Relaxed structures from a DFT study of these cases:
- B on Si's site with added H near the interface of HfO2 on Si(001)
- B on Si's site near the interface of HfO2 on Si(001)

They can include metastable forms and reference structures, such as a clean host or a free molecule. Learned potentials proposed many of the starting structures, and made any amorphous part.

A periodic cell (BH5Hf39O90Si103, charge -2), relaxed in r2SCAN:
238
Lattice="10.8885 0 0 0 10.8885 0 -0.3885 -0.5417 31.6355" pbc="T T T"
O 1.329 9.339 0.147
O 1.197 4.15 0.266
Si 7.636 8.38 0.383
Si 0.163 10.473 0.398
Si 5.358 10.711 0.429
Si 2.408 3.071 0.548
Si 7.438 3.172 0.738
Si 5.829 4.97 0.72
Si 10.87 5.186 0.652
Si 2.39 8.215 0.698
Si 1.236 1.308 1.682
Si 9.326 9.474 1.697
Si 6.531 1.333 1.854
Si 9.302 4.021 1.923
Si 3.977 4.103 1.934
Si 6.694 6.79 1.895
Si 3.927 9.501 1.885
Si 1.136 6.744 1.98
Si 8.013 -0.023 3.122
Si 2.551 0.013 3.192
Si 10.722 2.598 3.15
Si 5.282 8.119 3.234
Si 10.625 8.149 3.221
Si 5.216 2.656 3.305
Si 2.587 5.438 3.284
Si 8.05 5.466 3.302
Si 1.186 4.009 4.539
Si 1.157 9.521 4.546
Si 6.665 9.508 4.537
Si 9.357 1.299 4.559
Si 6.632 4.063 4.599
Si 3.912 6.803 4.64
Si 3.87 1.311 4.656
Si 9.377 6.797 4.677
Si 5.292 -0.06 5.942
Si 8.013 2.685 5.935
Si 2.522 8.165 5.95
Si 10.698 -0.037 5.956
Si 2.503 2.69 5.977
Si 5.27 5.42 5.981
Si 10.762 5.391 5.95
Si 7.984 8.172 5.969
Si 1.144 1.336 7.341
Si 6.648 1.309 7.304
Si 9.39 4.038 7.305
Si 3.881 4.055 7.324
Si 1.208 6.764 7.337
Si 6.627 6.814 7.325
Si 3.917 9.485 7.319
Si 9.342 9.51 7.351
Si 5.26 2.67 8.633
Si 8.019 5.429 8.612
Si 2.553 -0.023 8.652
Si 8.008 -0.004 8.729
Si 10.687 2.678 8.739
Si 2.571 5.426 8.731
Si 5.243 8.12 8.724
Si 10.71 8.125 8.687
Si 6.637 4.073 9.913
Si 3.896 1.323 10.041
Si 1.212 9.498 10.018
Si 1.209 4.036 10.081
Si 3.964 6.718 10.145
Si 9.354 6.748 10.051
Si 6.601 9.52 10.066
Si 9.282 1.401 10.155
Si -0.135 0.006 11.341
Si 10.741 5.407 11.433
Si 2.575 8.147 11.378
Si 7.948 8.101 11.383
Si 5.255 0.015 11.452
Si 2.604 2.7 11.463
Si 7.823 2.898 11.535
Si 5.394 5.266 11.496
H 6.827 4.123 12.346
Si 9.353 9.517 12.601
Si 1.273 6.76 12.745
Si 1.221 1.314 12.797
Si 6.413 1.563 12.836
Si 9.396 4.069 12.838
Si 6.639 6.732 12.826
Si 3.883 9.498 12.798
Si 4.098 3.866 12.91
Si 7.954 0.1 13.784
Si 10.69 8.139 13.968
Si 2.71 5.367 14.088
Si 5.227 8.096 14.139
Si 2.592 0.01 14.214
Si -0.083 2.722 14.175
B 5.233 2.658 14.161
Si 7.955 5.321 14.217
Si 6.703 9.603 15.14
Si 9.249 1.329 15.29
Si 4.104 1.439 15.442
Si 6.428 3.851 15.428
Si 9.457 6.731 15.416
Si 1.147 9.433 15.42
Si 1.346 4.093 15.534
Si 3.944 6.712 15.646
Si 8.14 8.347 16.404
Si 10.341 -0.279 16.531
Si 2.002 7.625 16.649
Si 5.564 0.017 16.714
Si 7.645 2.307 16.728
Si 0.358 5.878 16.706
Si 2.964 2.948 16.875
Si 5.18 5.141 17.065
O 9.195 9.495 17.201
O 7.007 7.671 17.325
O 6.681 1.08 17.358
O 4.043 4.007 17.663
H 8.318 2.942 17.897
O 4.996 9.916 17.948
O 10.597 0.437 18.011
H 2.157 8.061 18.058
O 0.017 5.444 18.238
O 2.395 2.293 18.286
O 5.814 5.716 18.488
Hf 5.982 8.012 18.983
Hf 9.228 10.24 19.275
Hf 0.995 1.396 19.421
O 7.707 9.004 19.407
O 1.677 10.297 19.535
O 3.918 7.892 19.561
Hf 3.686 10.006 19.665
O 10.588 2.849 19.774
O 8.597 6.171 19.843
O 8.094 0.909 19.875
O 4.315 1.073 19.939
Hf 10.131 4.871 19.944
O 5.964 3.011 20.022
Hf 3.922 3.183 20.102
O 10.109 8.758 20.293
Hf 6.825 4.972 20.377
O 2.47 4.568 20.459
O 8.501 3.787 20.611
O 5.481 9.749 20.616
Hf 6.247 0.929 20.744
O 6.516 7.135 20.705
O 10.49 0.387 20.77
O 2.074 1.975 21.049
O 4.81 5.078 20.997
Hf 3.343 6.629 21.105
Hf 8.377 7.852 21.142
Hf 9.217 2.03 21.344
O 0.35 5.284 21.538
Hf 0.862 9.595 21.455
O 1.52 7.657 21.563
O 2.954 10.084 21.621
O 7.612 9.915 21.889
O 7.325 1.962 22.16
O 4.025 2.915 22.191
Hf 1.68 3.811 22.253
O 4.427 7.675 22.308
O 9.143 6.364 22.413
O -0.22 2.833 22.547
O 6.894 4.974 22.452
O 5.257 0.512 22.629
Hf 3.214 0.9 22.692
Hf 5.694 9.134 22.725
O 10.185 8.747 22.846
O 3.043 5.446 22.913
Hf 0.167 6.776 22.983
Hf 5.022 4.534 23.169
O 7.404 7.969 23.226
O 1.066 -0.247 23.259
O 9.215 0.78 23.405
O 2.048 2.262 23.665
Hf 8.62 9.762 23.697
Hf 7.829 6.016 23.99
Hf 0.215 1.489 24.068
Hf 6.8 1.501 24.063
O 0.874 5.053 24.052
O 5.998 3.257 24.348
O 1.652 7.739 24.333
O 6.66 10.37 24.426
O 3.318 -0.234 24.463
O 5.722 5.994 24.498
O 4.966 8.595 24.74
O 9.945 6.666 24.831
Hf 2.629 5.995 24.929
O 3.666 4.239 25.08
O 8.549 4.43 25.202
Hf 1.672 9.597 25.232
O 0.253 2.87 25.527
O 5.138 1.361 25.587
O 8.852 9.625 25.694
O 0.742 0.417 25.786
O 7.992 1.523 25.762
Hf 10.522 4.817 25.753
O 7.656 7.052 25.823
Hf 4.799 10.291 25.865
Hf 5.679 7.264 26.078
Hf 4.375 3.001 26.405
O 1.42 5.667 26.536
O 3.668 6.835 26.48
Hf 9.418 7.784 26.552
O 0.351 8.729 26.705
Hf 7.804 3.293 26.837
O 3.066 9.505 26.763
O 5.943 4.184 26.885
O 6.233 9.207 27.039
Hf 8.012 -0.13 27.301
Hf 0.483 1.835 27.347
O 2.508 2.699 27.345
O 9.781 3.392 27.347
O 9.9 6.004 27.502
O 4.508 0.334 27.93
O 9.827 0.502 27.853
O 7.113 1.708 28.024
Hf 2.345 6.671 28.105
O 6.122 6.735 28.102
O 8.908 8.904 28.205
O 1.443 0.228 28.541
O 7.833 4.334 28.733
O 3.682 5.288 28.672
Hf -0.063 9.727 28.68
O 4.739 2.954 28.766
Hf 3.133 9.938 28.782
Hf 5.862 4.891 28.876
Hf 10.095 4.635 29.014
O 1.647 8.467 28.975
O 0.531 2.981 29.087
O 6.943 -0.445 29.181
Hf 2.506 3.623 29.162
O 1.208 5.373 29.173
O 4.378 8.443 29.227
Hf 6.363 8.48 29.174
Hf 5.646 1.169 29.279
O 7.485 7.36 30.485
O 10.222 10.237 30.509
O 4.438 -0.03 30.64
O 2.778 2.433 30.742
O 5.372 4.862 30.792
H 7.242 2.284 30.888
O 9.784 5.118 30.908
H 2.654 6.992 31.177
O 6.084 9.018 31.569

A periodic cell (BH5Hf39O90Si103, charge -1, net moment 1 μB), relaxed in r2SCAN:
238
Lattice="10.8885 0 0 0 10.8885 0 -0.3885 -0.5417 31.6355" pbc="T T T"
O 1.35 9.33 0.155
O 1.212 4.132 0.27
Si 7.652 8.366 0.374
Si 0.179 10.459 0.398
Si 5.382 10.703 0.43
Si 2.425 3.054 0.537
Si 7.468 3.159 0.731
Si 5.848 4.953 0.72
Si -0.001 5.17 0.652
Si 2.414 8.202 0.685
Si 1.256 1.293 1.677
Si 9.346 9.453 1.692
Si 6.565 1.317 1.845
Si 9.325 4.005 1.927
Si 3.997 4.079 1.929
Si 6.716 6.775 1.892
Si 3.951 9.483 1.877
Si 1.164 6.727 1.968
Si 8.038 -0.043 3.116
Si 10.748 2.582 3.15
Si 2.573 -0.006 3.178
Si 5.303 8.103 3.23
Si 10.651 8.129 3.204
Si 5.246 2.632 3.285
Si 2.608 5.42 3.274
Si 8.072 5.45 3.297
Si 9.38 1.279 4.55
Si 1.215 3.993 4.539
Si 1.181 9.499 4.527
Si 6.688 9.492 4.535
Si 3.903 1.289 4.631
Si 6.654 4.036 4.579
Si 3.935 6.781 4.63
Si 9.407 6.779 4.661
Si 5.313 -0.072 5.935
Si 10.725 -0.06 5.934
Si 8.034 2.665 5.921
Si 10.78 5.375 5.943
Si 2.542 8.145 5.934
Si 2.558 2.672 5.956
Si 5.291 5.384 5.957
Si 8.009 8.142 5.954
Si 1.203 1.305 7.292
Si 6.662 1.308 7.301
Si 3.922 4.032 7.332
Si 9.402 4.021 7.293
Si 1.226 6.75 7.325
Si 6.658 6.756 7.293
Si 3.938 9.464 7.3
Si 9.373 9.481 7.324
Si 2.577 -0.046 8.638
Si 8.034 5.399 8.631
Si 8.011 -0.049 8.685
Si 5.297 2.664 8.678
Si 10.771 2.676 8.664
Si 2.578 5.397 8.714
Si 5.277 8.074 8.661
Si 10.73 8.108 8.677
Si 3.893 1.315 10.034
Si 9.402 1.329 10.008
Si 6.662 4.074 10.003
Si 9.371 6.733 10.039
Si 1.233 9.482 10.005
Si 6.619 9.45 10.015
Si 1.224 4.02 10.085
Si 3.957 6.728 10.089
Si 5.222 -0.1 11.349
Si 8.079 2.752 11.314
Si -0.11 -0.027 11.357
Si 10.736 5.392 11.429
Si 2.578 8.133 11.388
Si 7.959 8.065 11.377
Si 2.611 2.683 11.475
Si 5.295 5.324 11.461
Si 6.754 1.246 12.447
Si 9.401 9.44 12.598
Si 1.212 1.317 12.807
Si 9.361 4.059 12.824
Si 1.272 6.738 12.752
Si 6.626 6.71 12.82
Si 3.88 9.486 12.819
Si 4.036 3.925 12.93
H 5.894 2.162 13.636
Si 8.043 -0.014 13.802
Si -0.166 8.111 13.971
Si 2.673 5.385 14.118
Si 2.587 0.023 14.23
Si -0.116 2.725 14.18
Si 7.935 5.323 14.24
Si 5.218 8.073 14.156
B 5.06 2.891 14.352
Si 6.658 9.619 15.148
Si 9.216 1.339 15.291
Si 9.431 6.755 15.412
Si 1.129 9.449 15.43
Si 4.034 1.486 15.5
Si 6.394 3.948 15.53
Si 1.302 4.112 15.543
Si 3.905 6.726 15.667
Si 8.097 8.366 16.415
Si 10.311 -0.266 16.54
Si 5.522 0.051 16.718
Si 7.616 2.325 16.731
Si 0.312 5.89 16.718
Si 1.961 7.64 16.666
Si 2.914 2.993 16.913
Si 5.135 5.202 17.125
O 9.173 9.498 17.194
O 6.969 7.682 17.33
O 6.652 1.102 17.351
O 4.003 4.051 17.683
H 8.337 2.928 17.886
O 4.953 9.945 17.93
O 10.57 0.45 18.011
H 2.13 8.055 18.078
O -0.024 5.443 18.24
O 2.353 2.345 18.321
O 5.755 5.777 18.542
Hf 5.962 8.026 19.021
Hf 9.206 10.253 19.288
Hf 0.968 1.412 19.446
O 7.698 9.007 19.406
O 1.652 10.313 19.532
O 3.895 7.913 19.569
Hf 3.66 10.025 19.671
O 10.551 2.858 19.783
O 8.562 6.178 19.847
O 8.066 0.919 19.881
O 4.293 1.091 19.937
O 5.943 3.034 20.023
Hf 10.096 4.88 19.963
Hf 3.899 3.199 20.133
O 10.097 8.768 20.289
Hf 6.805 4.987 20.418
O 2.45 4.584 20.477
O 8.475 3.797 20.637
O 5.469 9.763 20.602
O 6.5 7.162 20.745
O 10.464 0.396 20.779
Hf 6.219 0.947 20.751
O 4.79 5.091 21.028
O 2.05 1.987 21.064
Hf 3.319 6.641 21.119
Hf 8.372 7.871 21.163
Hf 9.19 2.035 21.365
O 0.326 5.292 21.546
Hf 0.841 9.6 21.461
O 1.498 7.665 21.569
O 2.929 10.096 21.62
O 7.607 9.907 21.885
O 7.294 1.971 22.172
O 4.009 2.917 22.207
Hf 1.654 3.823 22.272
O 4.398 7.696 22.317
O 9.121 6.365 22.415
O 6.875 4.968 22.478
O 5.234 0.505 22.63
O -0.242 2.842 22.557
Hf 3.191 0.901 22.709
Hf 5.686 9.135 22.727
O 10.159 8.749 22.837
O 3.02 5.461 22.923
Hf 0.145 6.782 22.991
Hf 4.994 4.543 23.192
O 7.396 7.979 23.248
O 1.045 -0.243 23.264
O 9.195 0.791 23.402
O 2.027 2.269 23.675
Hf 8.604 9.771 23.708
Hf 7.814 6.023 24.005
Hf 0.194 1.495 24.077
Hf 6.779 1.508 24.08
O 0.854 5.059 24.058
O 1.626 7.749 24.338
O 5.957 3.259 24.38
O 6.653 10.377 24.422
O 3.297 -0.229 24.473
O 5.707 6.004 24.507
O 4.958 8.603 24.744
O 9.925 6.672 24.836
Hf 2.608 6.011 24.938
O 3.645 4.255 25.081
O 8.534 4.432 25.209
Hf 1.654 9.603 25.243
O 0.238 2.875 25.534
O 5.128 1.354 25.596
O 8.844 9.629 25.701
O 0.722 0.42 25.791
O 7.981 1.53 25.765
Hf 10.506 4.821 25.76
O 7.641 7.051 25.84
Hf 4.782 10.29 25.875
Hf 5.665 7.271 26.087
Hf 4.376 3.014 26.392
O 1.403 5.673 26.542
O 3.653 6.843 26.488
Hf 9.401 7.786 26.562
O 0.337 8.73 26.718
Hf 7.796 3.3 26.848
O 3.051 9.505 26.771
O 5.936 4.197 26.889
O 6.223 9.213 27.044
Hf 8.002 -0.121 27.309
O 2.505 2.706 27.338
Hf 0.476 1.84 27.353
O 9.773 3.396 27.357
O 9.888 6.008 27.51
O 4.495 0.334 27.939
O 9.817 0.508 27.862
O 7.101 1.715 28.028
Hf 2.328 6.672 28.113
O 6.108 6.743 28.108
O 8.891 8.909 28.213
O 1.434 0.23 28.545
O 7.824 4.34 28.741
O 3.673 5.296 28.682
Hf -0.071 9.73 28.677
O 4.731 2.961 28.76
Hf 3.123 9.937 28.787
Hf 5.853 4.898 28.878
Hf 10.089 4.636 29.019
O 1.641 8.467 28.983
O 0.529 2.982 29.091
O 6.936 -0.435 29.186
Hf 2.506 3.623 29.156
O 1.198 5.373 29.181
O 4.385 8.461 29.246
Hf 6.369 8.486 29.175
Hf 5.632 1.175 29.279
O 7.495 7.348 30.478
O 10.226 10.225 30.517
O 4.451 -0.021 30.66
O 2.788 2.42 30.732
O 5.373 4.852 30.799
H 7.285 2.279 30.885
O 9.783 5.105 30.921
H 2.674 6.984 31.16
O 6.105 9.009 31.572

A periodic cell (BH5Hf39O90Si103, charge -1, net moment 1 μB), relaxed in r2SCAN:
238
Lattice="10.8885 0 0 0 10.8885 0 -0.3885 -0.5417 31.6355" pbc="T T T"
O 1.315 9.313 0.154
O 1.184 4.119 0.268
Si 7.629 8.359 0.374
Si 0.156 10.454 0.396
Si 5.353 10.693 0.421
Si 2.402 3.049 0.532
Si 10.864 5.163 0.648
Si 7.435 3.151 0.734
Si 5.821 4.948 0.718
Si 2.384 8.19 0.685
Si 1.233 1.286 1.673
Si 9.318 9.45 1.688
Si 6.527 1.308 1.844
Si 9.297 3.998 1.92
Si 3.968 4.075 1.925
Si 6.689 6.769 1.89
Si 3.922 9.475 1.872
Si 1.135 6.716 1.971
Si 8.003 -0.052 3.111
Si 10.719 2.572 3.143
Si 2.543 -0.015 3.175
Si 5.273 8.095 3.226
Si 10.618 8.121 3.201
Si 5.206 2.625 3.287
Si 2.578 5.408 3.275
Si 8.041 5.441 3.293
Si 9.346 1.271 4.541
Si 1.182 3.981 4.536
Si 1.149 9.491 4.522
Si 6.656 9.482 4.532
Si 3.863 1.28 4.637
Si 6.619 4.03 4.575
Si 3.905 6.771 4.624
Si 9.373 6.771 4.658
Si 5.279 -0.082 5.93
Si 10.688 -0.071 5.928
Si 7.995 2.653 5.91
Si 10.747 5.363 5.935
Si 2.51 8.132 5.923
Si 2.51 2.658 5.966
Si 5.259 5.379 5.958
Si 7.975 8.132 5.954
Si 1.141 1.294 7.306
Si 6.63 1.295 7.296
Si 3.891 4.017 7.324
Si 9.357 4.014 7.278
Si 1.195 6.737 7.313
Si 6.624 6.754 7.301
Si 3.901 9.452 7.288
Si 9.342 9.47 7.323
Si 2.536 -0.065 8.623
Si 8.001 5.385 8.629
Si 7.978 -0.061 8.685
Si 5.266 2.648 8.672
Si 10.685 2.664 8.674
Si 2.545 5.382 8.699
Si 5.242 8.078 8.666
Si 10.701 8.091 8.67
Si 3.869 1.274 10.011
Si 9.322 1.324 10.049
Si 6.649 4.042 9.999
Si 9.347 6.716 10.034
Si 6.59 9.448 10.025
Si 1.201 9.462 10
Si 1.169 4.006 10.05
Si 3.931 6.71 10.075
Si 10.74 -0.038 11.341
Si 5.226 -0.071 11.38
Si 2.546 2.647 11.402
Si 7.943 2.687 11.409
Si 5.271 5.295 11.433
Si 10.709 5.37 11.424
Si 7.934 8.047 11.368
Si 2.557 8.108 11.377
Si 9.327 9.481 12.589
Si 6.406 1.457 12.715
Si 1.257 6.716 12.741
Si 1.19 1.29 12.788
Si 4.023 3.814 12.821
Si 9.343 4.016 12.81
Si 6.606 6.679 12.806
Si 3.873 9.459 12.789
Si 7.919 0.049 13.775
B 5.138 2.5 13.939
Si -0.169 8.16 13.951
Si 2.695 5.312 14.079
Si 5.221 8.057 14.138
Si 2.576 -0.015 14.2
Si -0.121 2.696 14.175
Si 8.025 5.385 14.219
H 5.866 3.262 14.613
Si 6.683 9.571 15.156
Si 9.217 1.285 15.263
Si 4.09 1.413 15.379
Si 9.497 6.785 15.396
Si 1.157 9.426 15.425
Si 1.328 4.065 15.534
Si 3.938 6.669 15.617
Si 6.975 4.283 16.014
Si 8.123 8.335 16.436
Si 10.337 10.596 16.529
Si 2.008 7.597 16.631
Si 5.537 0.022 16.694
Si 0.351 5.862 16.695
Si 7.747 2.248 16.841
Si 2.998 2.948 16.848
Si 5.178 5.244 17.165
O 9.194 9.485 17.2
O 6.638 1.1 17.336
O 6.995 7.664 17.363
O 4.089 4.012 17.606
O 4.96 9.944 17.93
O 10.598 0.447 17.989
H 8.539 2.579 18.046
H 2.198 8.012 18.04
O 2.419 2.284 18.246
O -0.01 5.453 18.223
O 5.657 5.85 18.622
Hf 5.973 8.041 19.048
Hf 9.241 10.254 19.279
Hf 1.006 1.427 19.411
O 7.726 9.016 19.419
O 1.674 10.322 19.52
O 3.897 7.941 19.59
Hf 3.677 10.041 19.665
O 10.591 2.871 19.768
O 8.092 0.908 19.891
Hf 10.112 4.89 19.945
O 8.573 6.189 19.854
O 4.337 1.098 19.953
O 5.982 3.057 20.021
Hf 3.95 3.201 20.155
O 10.127 8.773 20.284
Hf 6.829 5 20.447
O 2.491 4.589 20.459
O 8.504 3.802 20.631
O 5.488 9.762 20.605
O 10.499 0.409 20.76
Hf 6.253 0.922 20.767
O 6.521 7.186 20.779
O 2.084 2.001 21.038
O 4.819 5.093 21.07
Hf 3.336 6.646 21.121
Hf 8.4 7.887 21.17
Hf 9.217 2.04 21.356
O 0.351 5.3 21.526
Hf 0.863 9.611 21.455
O 1.518 7.672 21.572
O 2.945 10.107 21.614
O 7.614 9.924 21.897
O 7.319 1.973 22.175
O 4.045 2.909 22.214
Hf 1.67 3.827 22.251
O 4.405 7.697 22.331
O 9.141 6.367 22.415
O -0.219 2.848 22.547
O 6.907 4.96 22.495
O 5.256 0.498 22.641
Hf 3.214 0.901 22.709
Hf 5.705 9.126 22.736
O 10.169 8.754 22.827
O 3.028 5.457 22.922
Hf 0.163 6.786 22.985
Hf 5.012 4.548 23.207
O 1.062 -0.238 23.261
O 7.424 7.988 23.26
O 9.223 0.795 23.397
O 2.045 2.278 23.659
Hf 8.623 9.781 23.715
Hf 7.839 6.032 24.012
Hf 0.216 1.502 24.072
Hf 6.793 1.511 24.081
O 0.862 5.064 24.052
O 1.637 7.752 24.338
O 5.982 3.264 24.393
O 6.673 10.382 24.437
O 3.311 -0.227 24.472
O 5.728 6.012 24.507
O 4.976 8.607 24.746
O 9.939 6.678 24.835
Hf 2.617 6.013 24.937
O 3.664 4.261 25.081
O 8.55 4.437 25.212
Hf 1.667 9.605 25.244
O 0.257 2.88 25.531
O 5.135 1.358 25.594
O 8.862 9.632 25.705
O 0.734 0.425 25.787
O 7.997 1.532 25.765
Hf 10.521 4.824 25.759
O 7.656 7.054 25.848
Hf 4.794 10.294 25.877
Hf 5.678 7.273 26.09
Hf 4.388 3.016 26.396
O 1.417 5.676 26.542
O 3.664 6.848 26.482
Hf 9.417 7.788 26.565
O 0.352 8.735 26.719
Hf 7.806 3.301 26.844
O 3.062 9.51 26.77
O 5.947 4.199 26.895
O 6.232 9.211 27.049
Hf 8.014 -0.124 27.31
Hf 0.486 1.842 27.349
O 2.516 2.708 27.336
O 9.784 3.397 27.353
O 9.902 6.009 27.509
O 4.507 0.333 27.937
O 9.827 0.511 27.86
O 7.107 1.711 28.024
Hf 2.347 6.679 28.114
O 6.119 6.74 28.108
O 8.905 8.912 28.213
O 1.443 0.234 28.544
O 7.835 4.335 28.741
O 3.686 5.295 28.672
Hf -0.062 9.734 28.68
O 4.74 2.959 28.764
Hf 3.13 9.943 28.791
Hf 5.866 4.897 28.881
Hf 10.103 4.638 29.016
O 1.647 8.473 28.988
O 0.541 2.986 29.086
O 6.942 -0.439 29.192
Hf 2.517 3.626 29.153
O 1.213 5.377 29.18
O 4.376 8.443 29.229
Hf 6.36 8.485 29.175
Hf 5.644 1.174 29.279
O 7.478 7.341 30.48
O 10.219 10.233 30.513
O 4.431 -0.038 30.642
O 2.779 2.422 30.732
O 5.358 4.848 30.797
H 7.251 2.268 30.887
O 9.776 5.108 30.914
H 2.646 6.971 31.163
O 6.081 9.001 31.567

A periodic cell (BH5Hf39O90Si103, charge -1, net moment 1 μB), relaxed in r2SCAN:
238
Lattice="10.8885 0 0 0 10.8885 0 -0.3885 -0.5417 31.6355" pbc="T T T"
O 1.349 9.334 0.16
O 1.208 4.138 0.278
Si 7.65 8.375 0.385
Si 0.177 10.463 0.402
Si 5.381 10.713 0.44
Si 2.421 3.06 0.548
Si 7.463 3.164 0.748
Si 5.846 4.959 0.724
Si -0.007 5.175 0.656
Si 2.411 8.207 0.7
Si 1.251 1.298 1.686
Si 9.343 9.462 1.703
Si 6.555 1.326 1.866
Si 9.322 4.013 1.939
Si 3.994 4.088 1.937
Si 6.711 6.782 1.9
Si 3.948 9.492 1.889
Si 1.155 6.732 1.979
Si 8.032 -0.035 3.129
Si 2.567 0.001 3.192
Si 10.745 2.588 3.162
Si 5.299 8.109 3.242
Si 10.645 8.136 3.219
Si 5.235 2.645 3.309
Si 2.603 5.425 3.285
Si 8.066 5.458 3.31
Si 1.175 9.507 4.544
Si 6.683 9.498 4.549
Si 9.374 1.287 4.563
Si 1.213 3.997 4.553
Si 6.649 4.049 4.603
Si 3.931 6.785 4.642
Si 3.891 1.296 4.655
Si 9.399 6.787 4.677
Si 8.029 2.671 5.939
Si 2.54 8.149 5.946
Si 5.309 -0.065 5.95
Si 10.715 -0.052 5.951
Si 2.544 2.677 5.988
Si 5.287 5.399 5.986
Si 10.777 5.379 5.954
Si 8.002 8.152 5.973
Si 1.172 1.316 7.326
Si 6.658 1.313 7.32
Si 9.393 4.034 7.309
Si 1.224 6.753 7.335
Si 6.648 6.783 7.327
Si 3.927 9.476 7.313
Si 9.365 9.49 7.347
Si 3.928 4.029 7.355
Si 2.568 -0.035 8.649
Si 8.024 5.407 8.648
Si 8.004 -0.042 8.716
Si 5.305 2.659 8.712
Si 10.735 2.689 8.708
Si 2.578 5.399 8.723
Si 5.267 8.108 8.701
Si 10.728 8.111 8.688
Si 6.697 4.055 10.034
Si 9.377 6.734 10.049
Si 1.235 9.477 10.012
Si 3.909 1.283 10.059
Si 9.379 1.327 10.07
Si 1.23 4.021 10.098
Si 3.959 6.725 10.102
Si 6.621 9.47 10.073
Si -0.1 -0.028 11.365
Si 8.052 2.716 11.432
Si 10.745 5.397 11.434
Si 2.572 8.123 11.394
Si 7.966 8.062 11.389
Si 5.245 -0.077 11.452
Si 2.62 2.677 11.477
Si 5.305 5.321 11.463
H 5.423 2.552 11.603
Si 9.335 9.519 12.6
Si 6.248 1.735 12.663
Si 1.217 1.322 12.813
Si 9.384 4.064 12.831
Si 6.627 6.709 12.827
Si 1.254 6.756 12.761
Si 3.874 9.464 12.823
Si 4.075 3.893 12.922
Si 7.925 0.121 13.735
Si 10.682 8.161 13.973
Si 2.678 5.386 14.111
Si 2.595 0.019 14.225
Si -0.104 2.731 14.191
B 5.225 2.731 14.208
Si 7.948 5.319 14.238
Si 5.215 8.066 14.163
Si 6.654 9.647 15.103
Si 9.202 1.345 15.266
Si 4.097 1.477 15.445
Si 9.435 6.759 15.406
Si 1.131 9.457 15.426
Si 6.421 3.88 15.474
Si 1.312 4.111 15.549
Si 3.909 6.725 15.673
Si 8.099 8.385 16.384
Si 10.303 -0.26 16.521
Si 5.534 0.041 16.716
Si 7.635 2.315 16.745
Si 0.323 5.895 16.72
Si 1.967 7.648 16.669
Si 2.94 2.97 16.884
Si 5.152 5.17 17.086
O 9.164 9.507 17.176
O 6.945 7.725 17.281
O 6.671 1.083 17.354
O 4.019 4.029 17.66
H 8.339 2.921 17.907
O 4.959 9.936 17.927
O 10.563 0.452 17.995
H 2.116 8.082 18.078
O -0.018 5.456 18.242
O 2.373 2.294 18.276
O 5.797 5.749 18.494
Hf 5.965 8.018 18.999
Hf 9.212 10.244 19.276
Hf 0.977 1.403 19.425
O 7.703 8.994 19.391
O 1.655 10.304 19.522
O 3.903 7.898 19.555
Hf 3.665 10.014 19.662
O 10.567 2.854 19.77
O 8.571 6.168 19.837
O 8.075 0.908 19.873
O 4.303 1.077 19.933
O 5.954 3.019 20.015
Hf 10.107 4.872 19.958
Hf 3.912 3.186 20.127
O 10.099 8.76 20.282
Hf 6.813 4.974 20.396
O 2.457 4.569 20.462
O 8.486 3.788 20.627
O 5.473 9.747 20.594
Hf 6.229 0.928 20.744
O 6.503 7.145 20.718
O 10.473 0.389 20.763
O 2.06 1.978 21.046
O 4.797 5.079 21.004
Hf 3.325 6.63 21.108
Hf 8.371 7.858 21.148
Hf 9.2 2.025 21.353
O 0.338 5.285 21.54
Hf 0.845 9.593 21.452
O 1.506 7.657 21.56
O 2.935 10.084 21.61
O 7.607 9.903 21.877
O 7.304 1.958 22.162
O 4.017 2.908 22.198
Hf 1.663 3.812 22.26
O 4.407 7.681 22.305
O 9.129 6.36 22.406
O -0.234 2.832 22.546
O 6.881 4.969 22.461
O 5.239 0.495 22.622
Hf 3.196 0.89 22.7
Hf 5.687 9.127 22.722
O 10.168 8.744 22.834
O 3.03 5.448 22.913
Hf 0.153 6.775 22.985
Hf 5.006 4.535 23.181
O 7.398 7.969 23.232
O 1.055 -0.248 23.253
O 9.204 0.779 23.394
O 2.033 2.26 23.664
Hf 8.609 9.761 23.699
Hf 7.82 6.016 23.995
Hf 0.201 1.487 24.07
Hf 6.786 1.501 24.07
O 0.861 5.051 24.051
O 1.635 7.738 24.332
O 5.979 3.256 24.361
O 6.655 10.368 24.418
O 3.304 -0.24 24.464
O 5.712 5.995 24.5
O 4.961 8.593 24.738
O 9.931 6.664 24.828
Hf 2.616 5.996 24.931
O 3.653 4.24 25.077
O 8.538 4.426 25.201
Hf 1.66 9.593 25.236
O 0.243 2.866 25.528
O 5.129 1.354 25.585
O 8.848 9.622 25.693
O 0.729 0.412 25.784
O 7.985 1.522 25.758
Hf 10.51 4.812 25.753
O 7.645 7.046 25.829
Hf 4.79 10.285 25.866
Hf 5.669 7.262 26.082
Hf 4.371 3.001 26.399
O 1.407 5.661 26.534
O 3.656 6.832 26.482
Hf 9.406 7.779 26.555
O 0.343 8.722 26.712
Hf 7.795 3.293 26.839
O 3.059 9.497 26.763
O 5.934 4.187 26.886
O 6.227 9.206 27.037
Hf 8.006 -0.128 27.301
Hf 0.477 1.831 27.348
O 2.503 2.698 27.341
O 9.773 3.387 27.349
O 9.891 5.999 27.503
O 4.498 0.331 27.932
O 9.821 0.497 27.856
O 7.105 1.708 28.02
Hf 2.326 6.66 28.104
O 6.111 6.736 28.107
O 8.895 8.9 28.207
O 1.436 0.221 28.541
O 7.824 4.334 28.734
O 3.671 5.288 28.681
Hf -0.069 9.722 28.678
O 4.731 2.954 28.763
Hf 3.127 9.929 28.776
Hf 5.851 4.89 28.877
Hf 10.084 4.628 29.015
O 1.646 8.458 28.977
O 0.525 2.973 29.089
O 6.941 -0.441 29.18
Hf 2.5 3.617 29.16
O 1.195 5.364 29.175
Hf 6.376 8.481 29.174
Hf 5.636 1.167 29.276
O 4.395 8.466 29.251
O 7.495 7.356 30.489
O 10.229 10.221 30.516
O 4.461 -0.012 30.665
O 2.782 2.424 30.74
O 5.379 4.85 30.8
H 7.281 2.276 30.903
O 9.783 5.1 30.918
H 2.673 6.986 31.178
O 6.107 9.02 31.586
